DFT (r2SCAN) predicts that HfSn3O8 (C222) (in the HfTi3O8 lattice) has a hole mass (harmonic mean over directions) of 2.107 m_e.
PET-OMat-S (machine-learned potential) gives TiCoNiSi6 (P3m1) (+3% [0001]/[11-20] shear strain) an energy relative to the unstrained cell of 3.440 meV/atom and a shear stress of 2.603 GPa.
PET-MAD-S 1.6 (machine-learned potential) predicts that CsSnBrI2 perovskite (P4/mmm) has a formation energy of -1.3 eV per atom.
B3LYP predicts that Cr2OSI2 (Pmm2) (under an applied pressure of 1 GPa) has a magnetic moment of 1.0 μB per atom.